{"compound": "Co1 Ni9 Pt2", "space_group": "P4/mmm", "method": "PBEsol", "volumetric mass density [g/cc]": 12.03, "⟨dNN⟩ [Å]": 2.478, "unit-cell edge length a [Å]": 3.563, "unit cell dimension c [Å]": 10.63, "mean distance between the cobalt site and the 12 closest atoms [Å]": 2.464}
{"compound": "Al1 Cl4 Li1", "system": "two-dimensional structure", "method": "r²SCAN", "ionization potential (IP) [eV]": 8.00}
{"compound": "C1 Mo1", "space_group": "P63/mmc", "method": "optB88-vdW", "V/N [A^3/atom]": 12.2}
{"compound": "BaAgTeF", "space_group": "P4/nmm", "method": "RPBE+D3", "computed band gap Eg [eV]": 1.91}
{"compound": "epsilon-Fe2N-type W2C", "system": "(0001)-plane biaxial strain: -0.75%", "method": "rSCAN", "V/N [A^3/atom]": 12.3}
{"compound": "cubic PbZrO3", "space_group": "Pm-3m", "method": "PBE+U", "me* [m_0]": 0.27}
{"compound": "Ba2ZnSb2", "space_group": "Ibam", "system": "+1% biaxial strain in the (001) plane", "method": "PBEsol", "d_max from Zn to its first coordination shell [Å]": 2.762, "ε⊥ (normal to the (001) plane) [%]": -0.412}
{"compound": "Br2 Cr1 Ga1 S2", "system": "two-dimensional structure", "method": "HSE06", "remark": "doubtful", "conduction band minimum below the vacuum level [eV]": 5.07}